First-principles data

Crystal & Symmetry & Method & Remark & Result \\
\hline
tetragonal iron iridium boride Fe$_{3}$Ir$_{5}$B$_{2}$ & P4/mbm & r2SCAN & - & heat of formation -0.21 eV per atom \\
Ti3BO & R-3m & r2SCAN & - & G-modulus 92 GPa; Young's modulus 237 GPa \\
Al2NbVTe6 & P-1 & r2SCAN+rVV10 & - & atomic volume 29.1 Å³ per atom \\
monoclinic nickel iron hafnium oxide NiFeHfO$_{5}$ & Pc & r2SCAN+U & - & largest site-resolved magnetic moment 3.86 μB; magnetic polarization J 0.00 T; E(lowest non-FM order) − E(FM) -108 meV per magnetic atom \\
hexagonal scandium zirconium nickel silicide Sc$_{2}$ZrNi$_{3}$Si$_{3}$ & P$\bar{6}$m2 & the RPA on formation and cohesion (on r2SCAN's orbitals) & - & RPA cohesive energy 5.24 eV per atom \\
monoclinic Nd$_{2}$MgTiO$_{6}$ (neodymium magnesium titanate) & P2$_{1}$/c & HSE06 & 4f levels left out & calculated minimum vertical gap between the valence and conduction bands 5.12 eV \\
triclinic Ni$_{3}$InIO$_{8}$ & P$\bar{1}$ & r2SCAN+U & - & bulk modulus B 76 GPa \\
monoclinic manganese scandium sulfide Mn$_{2}$Sc$_{2}$S$_{5}$ & P2/c & r2SCAN+rVV10 & - & heat of formation -1.61 eV per atom \\
monoclinic titanium boride Ti$_{3}$B$_{2}$ & C2/m & r2SCAN & - & heat of formation -0.69 eV per atom \\
triclinic barium molybdenum oxide BaMo$_{2}$O$_{6}$ & P$\bar{1}$ & r2SCAN & - & largest site-resolved magnetic moment 0.23 μB; magnetic polarization J 0.00 T; absolute value of the spin polarization at E$_{F}$ 0.00 %; E(lowest non-FM order) − E(FM) -7 meV per magnetic atom \\
orthorhombic intermetallic RuCu & Pmma & r2SCAN & - & atomic volume 12.6 Å³ per atom \\
orthorhombic iron cobalt boride Fe$_{3}$CoB$_{3}$ & Cmcm & r2SCAN & - & largest site-resolved magnetic moment 2.38 μB; magnetic polarization J 1.41 T; absolute value of the spin polarization at E$_{F}$ 43 %; E(lowest non-FM order) − E(FM) 45 meV per magnetic atom \\